Simulation summary

bare amorphous Al2O3, surface Al atom (bonded to 4 O, and to C of the adsorbate; 0.9 Å below the adsorbate-free surface's top heavy atom) beside reacted AlMe3 (split into C2H6Al (on Al and O) and CH3 (on Al)), coverage 0.90 per nm²; HSE06 ΔSCF on r2SCAN+rVV10 geometries (remark: its lab check passed, but had no case like this; one small patch, and a learned potential made the glass; other products may be lower); core-level Al 2p3/2 binding-energy shift (relative to the substrate's own line): -0.40 eV